Simulation summary

[r2SCAN-D4//ωB97X-D3(BJ)] gas-phase dissociative electron attachment e⁻ + MeCpH → C5H5⁻ (SMILES [C]1=CC=CC1) + CH3, parent molecule: 1-methylcyclopentadiene (remark: not checked against measurements): thermodynamic energy threshold E_thr at 0 K = 3.21 eV
[ωB97M-V//ωB97X-D3(BJ)] dissociative ionization of gaseous SiH₂I₂ into SiHI₂ + H⁺ + 2 e⁻ by electron impact (remark: not checked against measurements): thermodynamic energy threshold E_thr at 0 K = 17.16 eV